crystal, system, functional, remark, "band shift ΔE in cation layer 7 (defective minus pristine, Fermi levels aligned) [eV]", "band shift ΔE in cation layer 8 (defective minus pristine, Fermi levels aligned) [eV]"
polar Pca2_1 Hf0.5Zr0.5O2(001) slab between the (110) faces of two platinum electrodes shorted together, "8 cation planes thick, ordered alloy, fcc Pt strained to fit the film, abrupt single-domain model, polarization counted from cubic fluorite, polarized from bottom to top, with one O moved from the film's outermost layer into the electrode at the bottom interface, one per 79 Å², neutral cell, planes counted from the interface that the polarization points away from", r2SCAN+rVV10, not checked against measurements; the electrode is strained by up to 5.7%; an electrode reconstructed; the defect is spread over several sites, -0.02, -0.01